formula	symmetry	functional	formation energy [eV per atom]
Ag4Au2Pd4Po4Te7	R-3m, rhombohedral	r2SCAN+rVV10	-0.13
CuK2Sb2Zn	P-6m2, hexagonal	r2SCAN+rVV10	-0.36
B4F34Mg3Sb4Si	R3, rhombohedral	r2SCAN+rVV10	-3.06
TaNb2Re	Fm-3m	r2SCAN	-0.20
MgAuGa	Pnma	r2SCAN	-0.44
Cu2O4Pu	I4_1/a, tetragonal	r2SCAN+U	-1.96
Ni6PtO8	Fm-3m	r2SCAN+U+rVV10	-1.10
LiAlSi7As2	P-3m1	r2SCAN	-0.18
Al3CCaN3OSi	R3m, rhombohedral	r2SCAN	-1.61
Fe5Ir3	Cmmm, orthorhombic	r2SCAN	-0.17
LuN2Ta2	P-3m1, trigonal	r2SCAN	-1.31
GeSn	P6_3mc, hexagonal	HSE06	0.05